1. orthorhombic VWNi2B2(120) surface (#31), NSP calculation: r2SCAN vacuum work function 5.0 eV
2. cubic CaSc2O4(100) surface (#227): r2SCAN (remark: may be polar) specific surface energy 1.8 J/m2
3. monoclinic Y3Ni2 (#12): r2SCAN mass density 5.62 g/cm^3, ΔE vs. competing phases 5 meV atom⁻¹, atomisation energy per atom 4.63 eV atom⁻¹, Fermi-level density of states 0.80 per eV per atom; vs measured: Y3Ni2 (P41212): density 5.52 g/cm³ (X-ray density, X-ray diffraction)
4. V5Pd25Te8 (I4/m), (110) surface: PBEsol vacuum work function 4.5 eV
5. In8Ga7MoF32 (P-1): r2SCAN mass density 4.89 g/cm^3, ΔE vs. competing phases 31 meV atom⁻¹, atomisation energy per atom 4.05 eV atom⁻¹
6. monoclinic NiPd3Si4 (#11): r2SCAN ΔEf -0.5 eV atom⁻¹
7. rhombohedral K2Au3Te3 (#155): r2SCAN total magnetic moment per atom 0.0 μB/atom
8. orthorhombic Be4Ga3Ge2As3Te4(201) surface (#17): r2SCAN+rVV10 specific surface energy 0.8 J/m2
9. rhombohedral perovskite HgTiO3 (#167): r2SCAN+U calculated minimum direct energy gap 1.84 eV
10. NaGeSi2BO8 (P-1): r2SCAN+rVV10 mass density 3.23 g/cm^3, ΔE vs. competing phases 33 meV atom⁻¹, atomisation energy per atom 5.98 eV atom⁻¹
11. HfNb2O6 (P42/mnm), (101) surface: r2SCAN specific surface energy 1.1 J/m2
12. triclinic ZnMn12Al7Si11O44(AsO4) (#1): r2SCAN+U modulus of elasticity in shear 87 GPa, Young's modulus 223 GPa
13. tetragonal ScAlTeO6 (#102): G0W0 from r2SCAN calculated Eg^G₀W₀ 5.11 eV
14. In3Al7Sb10 (C222): r2SCAN with spin-orbit coupling overall uniaxial spin fraction at the valence band maximum in r²SCAN 72 %, conduction-band-edge spin splitting calculated with r²SCAN 8 meV, coefficient of the k-linear term in the conduction-band-edge spin splitting calculated with r2SCAN 0.30 eV Å, Rashba contribution to the spin texture at the conduction band edge (r2SCAN) 100 %, single-axis share of the spin texture at the conduction band minimum in r²SCAN 55 %, overall uniaxial spin fraction at the conduction band minimum in r²SCAN 51 %
15. RbSc13Hf6S32 (P2/m): r2SCAN+rVV10 mass density 3.81 g/cm^3, atomisation energy per atom 5.78 eV atom⁻¹
16. monoclinic NaYCrTcO6 (#4): HSE06 ΔEf -2.3 eV atom⁻¹
17. orthorhombic CuAsTe (#62): r2SCAN ΔEf -0.1 eV atom⁻¹
18. rhombohedral InTaF6 (#148): r2SCAN volume per atom 16 Å³/atom
19. Li2GdScNb20O32 (P1): HSE06 (remark: the magnetic order is undecided) maximum atomic magnetic moment μ_max 6.88 μB, spontaneous magnetization 0.11 T
20. orthorhombic ZnAl2As2Te (#36), carriers: holes: HSE06 hole effective mass along the lightest direction (HSE06, no SOC) 0.36 mₑ, non-SOC HSE06 hole mass in the direction of largest mass 1.11 mₑ, assured DOS mass md* for holes from non-SOC HSE06 0.75 mₑ, valence band complexity factor Nv*K* from HSE06 without spin-orbit coupling 1.4, assured p-type complexity factor (non-SOC HSE06) 1.4, smallest direct gap between the top valence band and the next lower band near the valence band maximum (HSE06, no spin-orbit coupling) 0.01 eV
21. AgMg2InS4 (Cm): r2SCAN high-frequency dielectric constant ε∞ (r2SCAN) 4.96
22. Cs2MgHfS4 (Fddd): r2SCAN+rVV10 volume per atom 33 Å³/atom
23. tetragonal LiBa8Mg2MnMo4O24 (#139): r2SCAN+U volume per atom 13 Å³/atom
24. tetragonal AlPO4 (#88): HSE06 calculated minimum direct energy gap 7.57 eV